DFT results

Rh2ScTi(2 1 1) surface (Fm-3m, no. 225) by r2SCAN => WF 3.62 eV